Calculated properties

Compound & Space group & Case & Theory & Remark & Smallest-magnitude principal value of the ²⁷Al hyperfine tensor [MHz] & ²⁷Al principal hyperfine constant A_ii (middle in magnitude) [MHz] & Aluminum-27 A-tensor principal value with the largest magnitude [MHz] \\
\hline
wurtzite AlN & P63mc & interstitial C, charge 0, spin 1, about Cs symmetry, nucleus: Al with 4 N at 1.87 to 1.90 Å, 4.59 Å from the atom with the most spin, mean of 2 alike & HSE06 & the ground state is unsure; the isotropic part lacks core polarization & 4.79 & 4.97 & 6.23 \\
α-Al2O3 & R-3c & C on O's site next to N on O's site, charge +1, spin 1, about C1 symmetry, nucleus: Al with 5 O at 1.84 to 2.00 Å and 1 C at 2.14 Å, 2.14 Å from the atom with the most spin & HSE06 & the ground state is unsure; the isotropic part lacks core polarization & 50.4 & 50.6 & 69.9 \\